## Co3GeSe5 (P2/m)
r2SCAN meta-GGA results
compression modulus: 113 GPa